Calculations on cubic SnGe [F-43m, no. 216] (at 4 GPa) with GGA-PBE yield an enthalpy relative to the I-4m2 structure of 17.67 meV/atom.
Calculations on zinc-blende SiSn (at 2 GPa) with r²SCAN yield an enthalpy relative to the I-4m2 structure of -251.4 meV/atom.